Calculated properties

| Compound | Space group | Case | Theory | Remark | Isotropic component of the tin-119 hyperfine tensor [MHz] | Anisotropic ¹¹⁹Sn hyperfine coupling constant b (A∥ = a + 2b) [MHz] |
|---|---|---|---|---|---|---|
| rutile O2Sn | P4_2/mnm | antimony dopant on a tin site neighboring an aluminum dopant on a tin site (SbSn–AlSn), charge +1, spin 1/2, about C1 symmetry, nucleus: Sn with 6 O at 2.03 to 2.22 Å, 2.22 Å from the atom with the most spin, the lower in isotropic coupling's size of 2 such | DFT-HSE06 | the isotropic part lacks core polarization | 108 | 6.29 |